trigonal ordered Cs1.5Na0.5Mo0.5W0.5O4 (space group #156), +1% equibiaxial strain in (0001), other strain components zero
functional: DFT (PBEsol)
calculated smallest valence-to-conduction band gap at the same k-point: 4.699 eV

tetragonal BeZnSi2As4 (space group #82)
functional: r²SCAN+SOC
harmonic mean of the directional hole effective masses: 0.215 m0

Ca2CdTe3 (space group P-3m1)
functional: DFT (PBEsol)
Debye temperature from elastic constants: 216.9 K

tetragonal Ti3Rh2Ag (space group #123)
functional: r²SCAN+SOC
calculated energy band gap: 0.00 eV